Simulation summary

FeCo5 (Cm, No. 8) (+5.4% shear deformation between [001] and [010]) was studied in EAM (force field), where its strain energy Es equals 4.807 meV/atom and its shear component of the stress tensor equals 2.551 GPa.
Ti7NbN8 (C2/m) (+1% uniaxial strain along [100]) was studied in PET-OMAD-S (machine-learned potential), where its strain energy Es equals 0.908 meV/atom and its axial stress under uniaxial loading (tensile positive) equals 3.042 GPa.